First-principles data

Q: What does DFT (r2SCAN) give for the Ba2Y2O5(010) surface (C2/m, monoclinic) (8.5 Å film)?
A: The surface energy is 0.8 J m⁻².

Q: What does HSEsol give for the Cu2Al5(110) surface (I4/mmm, tetragonal) (9.9 Å film) (remark: doubtful: it includes the strain energy of another functional's geometry)?
A: The surface energy is 1.2 J m⁻².